Within r2SCAN+rVV10, the reaction O-H* + HfI4 → O-HfI3* + HI at a full inhibitor layer of (dimethylamino)trimethylsilane (bound by SiMe3(NMe2) + H* → SiC3H9* + C2H7N; 2.8 per nm²) on non-crystalline SiO2 with 4.1 surface OH groups per square nanometer (1.45 nm² cell) (remark: an unconfirmed saddle; one patch of a glass that a learned potential made; the slab has a lower form) is found to have a Bader partial charge on the reacting O atom in the transition-state structure of -1.45 e, a Bader partial charge on the reacting H atom in the transition-state structure of 0.35 e, a Bader partial charge on the reacting Hf atom in the transition-state structure of 2.21 e and a Bader partial charge on the reacting I atom in the transition-state structure of -0.37 e.
Within r2SCAN+rVV10, the reaction Ru(dmbd)(CO)2* + H2 → Ru(dmbd)(CO)2(H2) (which leaves the surface) on noncrystalline Al2O3 having OH at an areal density of 7.2 per nm², plus the surface species produced by Ru(dmbd)(CO)3 → Ru(dmbd)(CO)2* + CO (1.11 nm² cell) (remark: one patch of a glass that a learned potential made; the slab has a lower form) is found to have a Bader partial charge on the reacting O atom in the transition-state structure of -1.38 e and a Bader partial charge on the reacting Ru atom in the transition-state structure of 0.83 e.